First-principles data

When a free-standing (210) film of 3 cation layers cut from antipolar orthorhombic (Pbca) HfO2 (indexed on a 10.0 × 5.2 × 5.0 Å cell, bare) is calculated with r2SCAN+rVV10 (remark: not checked against measurements; it may have no barrier to the lower form; only metastable), the mid-film cation–anion polar displacement (out-of-plane magnitude) is 0.057 Å.